DFT results

We ran DFT-HSE06 on PtGe2O5 (Pnma) and found that its V/N is 17.0 Å3/atom.

We ran r2SCAN+U on MgRh2TiO6 (R3, no. 146) and found that its V/N is 10.4 Å3/atom.

We ran HSE06+D3 on CdBr (P63/mmc, no. 194) and found that its computed minimum vertical gap between the valence and conduction bands is 2.89 eV, its density ρ is 5.35 g/cc and its energy above the convex hull of competing phases is 101 meV atom⁻¹.

When the (101) HoScPd surface (Pnma, no. 62) is calculated with DFT-r2SCAN, the electron work function is 3.25 eV.